DFT results

Formula  Method  Remark  Result
gas-phase dissociative electron attachment e⁻ + TiCl(OMe)3 → TiCl(OMe)2⁻ + OCH3  r2SCAN-D4//ωB97X-D3(BJ)  not checked against measurements; a ground state's spin is unsure  thermochemical threshold energy at 0 K 3.64 eV
gas-phase dissociation MgCp(SH) → MgCp + SH  B2GP-PLYP-D3(BJ)//ωB97X-D3(BJ)  not checked against measurements  bond dissociation energy at 0 K 3.59 eV